1. tetragonal Sr2Pd4CuSn3 (space group P-4m2): DFT (r2SCAN) unscreened plasma energy of free electrons 4.85 eV, least unscreened plasma energy over polarisations 3.68 eV, lowest plasmon 11.76 eV, plasmonic quality −ε1/ε2 at 633 nm 0.95, sunlight absorbed by an opaque piece 34 %, daylight through a 10 nm film 46 %
2. cubic copper ditelluride (space group Pa-3): DFT (r2SCAN) unscreened plasma energy of free electrons 3.31 eV, lowest plasmon 17.67 eV, sunlight absorbed by an opaque piece 48 %, daylight through a 10 nm film 27 %, mean interband ε2 from 800 to 2500 nm 23
3. rhombohedral CeHf3N4 (space group R-3m): DFT (r2SCAN) unscreened plasma energy of free electrons 4.94 eV, least unscreened plasma energy over polarisations 4.71 eV, lowest plasmon 2.98 eV, width of clear window above plasmon 0.00 eV, plasmonic quality −ε1/ε2 at 633 nm 1.3, sunlight absorbed by an opaque piece 31 %
4. tetragonal SrCoRuP2 (space group I-4m2): DFT (r2SCAN) unscreened plasma energy of free electrons 3.47 eV, least unscreened plasma energy over polarisations 2.21 eV, lowest plasmon 17.30 eV, sunlight absorbed by an opaque piece 52 %, daylight through a 10 nm film 33 %, width of hyperbolic range 0.00 eV
5. tetragonal YMg4Ga2 (space group P42/mnm): DFT (r2SCAN) unscreened plasma energy of free electrons 4.07 eV, lowest plasmon 12.56 eV, plasmonic quality −ε1/ε2 at 633 nm 0.33, sunlight absorbed by an opaque piece 35 %, daylight through a 10 nm film 21 %, width of hyperbolic range 0.00 eV
6. tetragonal Hf2FeZn (space group P4/mmm): DFT (r2SCAN) unscreened plasma energy of free electrons 3.83 eV, least unscreened plasma energy over polarisations 3.39 eV, lowest plasmon 15.65 eV, sunlight absorbed by an opaque piece 48 %, daylight through a 10 nm film 27 %, width of hyperbolic range 0.00 eV
7. La2Pd4Zn3Sn (space group P-4m2): DFT (r2SCAN) unscreened plasma energy of free electrons 3.98 eV, least unscreened plasma energy over polarisations 2.61 eV, lowest plasmon 11.20 eV, plasmonic quality −ε1/ε2 at 633 nm 0.61, sunlight absorbed by an opaque piece 36 %, daylight through a 10 nm film 35 %
8. orthorhombic LaZrGa3 (space group Cmcm): DFT (r2SCAN) unscreened plasma energy of free electrons 2.89 eV, least unscreened plasma energy over polarisations 1.62 eV, lowest plasmon 13.78 eV, sunlight absorbed by an opaque piece 49 %, daylight through a 10 nm film 27 %, width of hyperbolic range 0.00 eV